First-principles data

With BEEF-vdW, we obtain for trigonal LiYbAu2P2 in P-3m1 (lattice parameters set to LiYbCu2P2 values) (remark: doubtful: differences from other cells or methods may come from unequal k-meshes, smearings or other settings; 4f levels left out) a calculated band gap E_g of 0.00 eV.
With PET-OMat-S (machine-learned potential), we obtain for orthorhombic Hf3Ru4Ge4 in Immm (remark: without LO-TO splitting) a highest phonon wavenumber at q = 0 (without LO–TO splitting) of 300 cm^-1.
Calculations on monoclinic CdPb2SnS4 in C2/m with TM (remark: doubtful: it includes the strain energy of another functional's geometry) yield a formation energy from the elements of -0.56 eV atom⁻¹.
Calculations on Ga3AlAs3Sb in R3m (+2.4% biaxial strain in the (0001) plane) with B3PW91 yield a calculated band gap E_g of 0.85 eV.
Calculations on tetragonal ScIr2Co in P4/mmm with LDA yield a DOS near E_F (about ±0.2 eV) of 1.160 states/eV per atom, an avg. Fermi velocity v_F of 3.348 10⁵ m/s, a near-E_F spin polarization of -10.07 % and a maximum local spin moment of 0.341 μB.
With r2SCAN+rVV10, we obtain for trigonal Zr4SnSe6Te4 in P3m1 a formation energy from the elements of -1.15 eV atom⁻¹.
With GGA-PBEsol, we obtain for tetragonal Ba3Gd2Se6 in I4/mmm (lattice parameters set to Ba3Lu2Se6 values) a magnetization M of 1.27 Bohr magnetons per atom.
Calculations on Ba7Sb3N2 in I4/mmm with GGA-PBEsol yield a cell volume per atom of 33.9 Å³ per atom.
With HSE, we obtain for TaMoO5 in Pmma a calculated band gap E_g of 0.00 eV.
Calculations on monoclinic K4NiO4 in C2/m (in the ferromagnetic phase) with MS0 yield a magnetization M of 0.22 Bohr magnetons per atom.
Calculations on rhombohedral In2O3 (+6.75% shear, axes [1-100] and [11-20]) with LDA yield a calculated band gap E_g of 1.03 eV. As measured, unstrained In2O3 (corundum type, R-3c) has a band gap of 3.0 eV (approximate).
Calculations on cubic Be2Ge in Fm-3m with r²SCAN yield a bulk modulus of 97 GPa.
Calculations on tetragonal TaCo4Si5 in P4/mmm with HSE yield a formation energy from the elements of -0.14 eV atom⁻¹.
With SCAN+rVV10, we obtain for CaSnCl6 in R-3 a cell volume per atom of 25.7 Å³ per atom.
With HSE, we obtain for orthorhombic Ba2Bi2O5 in Ima2 (-4.5% equibiaxial strain in (001), other strain components zero) a calculated minimum direct band gap of 2.016 eV, an E(ε) − E(0) of 44.20 meV per atom and an average of the two in-plane principal stresses (tension taken as positive) of -8.640 GPa.
With GGA-PBEsol, we obtain for monoclinic Ta2RhTe6 in C2/m (remark: doubtful: it includes the strain energy of another functional's geometry) a formation energy from the elements of -0.34 eV atom⁻¹.
Calculations on tetragonal SrCuZnGe2 in I-4m2 with HSE12 yield a single-crystal elastic constant C33 of 134.6 GPa, a single-crystal elastic constant C44 of 59.06 GPa, a VRH Poisson's ratio of 0.202, a longitudinal sound speed in the polycrystalline material of 4.719 km/s, a polycrystalline transverse sound velocity of 2.885 km/s and a Θ_D (elastic) of 352.6 K.
Calculations on cubic Cr4CoGaS8 in F-43m with GGA-PBEsol (remark: doubtful) yield a formation energy from the elements of -0.68 eV atom⁻¹.
With PET-OMat-S (machine-learned potential), we obtain for tetragonal ordered InAu2Sb0.5As0.5 in I4/mmm an isotropic shear modulus μ (Hill approximation) of 8.76 GPa, a VRH Young's modulus of 25.21 GPa and a VRH Poisson's ratio of 0.438.
With PET-OMat-S (machine-learned potential), we obtain for tetragonal Sc5GaTe4 in I4/m a bulk modulus of 59 GPa.
With WC, we obtain for MgCdZn4Te6 in P3m1 a formation energy from the elements of -0.36 eV atom⁻¹.
With SevenNet-l3i5 (machine-learned potential), we obtain for KGdRu2O6 in P4/mmm a lowest optical phonon frequency at Γ (imaginary shown as negative) of -83.72 cm^-1.
Calculations on orthorhombic SrTaNO2 in Pmc21 (+2% uniaxial deformation along [010], cell otherwise fixed) with TASK yield a strong optical absorption onset E_onset at 10 μm⁻¹ of 3.716 eV, a R at 589 nm of 17.30 %, a refractive index n (λ = 589 nm) of 2.424, a 589 nm extinction coefficient of 0.002, a refractive index n (λ = 193 nm) of 2.221 and a 193 nm extinction coefficient of 1.046.
Calculations on monoclinic MgPd2O3 in C2/m with GAM (remark: doubtful: it includes the strain energy of another functional's geometry) yield a formation energy from the elements of -0.70 eV atom⁻¹.